Computed values

Compound, Space group, Case, Functional, Lattice constant a [Å], Lattice constant b [Å], Lattice constant c [Å], Density [g/cm³], Mean distance to the nearest neighbour [Å], Shortest distance from Pt to its first shell of neighbours [Å]
Mn2FePtNi8, Cm, +0.8% biaxial strain in the (100) plane, DFT-PBEsol, 8.663, 5.071, 6.196, 10.13, 2.479, 2.503